Task: estimate the RPBE result for hexagonal WVC2 (tungsten vanadium carbide) (space group No. 187) (remark: doubtful: it includes the strain energy of another functional's geometry).
Answer: energy of formation -0.17 eV/atom

Task: estimate the PBE+D3 result for hexagonal cesium chloride (space group No. 194).
Answer: energy of formation -2.09 eV/atom
Measurements on CsCl (Pm-3m) find a formation enthalpy of -103.5 kcal/mol (298.15 K).

Task: estimate the SevenNet-l3i5 (machine-learned potential) result for TiWMoAl (space group F-43m).
Answer: energy of formation -0.23 eV/atom

Q: What does PBEsol give for trigonal GaAl2PSb2 (space group No. 156)?
A: The energy of formation is -0.20 eV/atom.

Task: estimate the LDA result for trigonal Ni2RuAl3 intermetallic (space group No. 164).
Answer: energy of formation -0.67 eV/atom

Q: What does r²SCAN give for rhombohedral ZrNbC (zirconium niobium carbide) (space group No. 160)?
A: The energy of formation is -0.63 eV/atom.

Task: estimate the PW91 result for RhPtNiAl3 (space group P4mm) (remark: doubtful: it includes the strain energy of another functional's geometry).
Answer: energy of formation -0.88 eV/atom

Task: estimate the PET-OMat-S (machine-learned potential) result for TiTa3 (space group Cmmm).
Answer: energy of formation 0.04 eV/atom

Q: What does r2SCAN+SOC give for SrRh2 (space group Fd-3m)?
A: The energy of formation is -0.28 eV/atom.

Q: What does PBE give for CsCl-type TaMo?
A: The energy of formation is -0.18 eV/atom.

Q: What does r2SCAN+SOC give for cubic TiRuAl2 intermetallic (space group No. 216)?
A: The energy of formation is -0.64 eV/atom.

Task: estimate the PBEsol result for hexagonal LiGaSb (lithium gallium antimonide) (space group No. 194).
Answer: energy of formation -0.26 eV/atom

Task: estimate the PBE result for tetragonal VTaNbC3 (vanadium tantalum niobium carbide) (space group No. 107).
Answer: energy of formation -0.55 eV/atom

Q: What does r²SCAN give for tetragonal Pt2CuAl intermetallic (space group No. 119)?
A: The energy of formation is -0.58 eV/atom.

Q: What does PBEsol give for TaGeSi (space group I4mm)?
A: The energy of formation is -0.37 eV/atom.

Task: estimate the PBE result for tetragonal TiIrNiAl intermetallic (space group No. 99).
Answer: energy of formation -0.72 eV/atom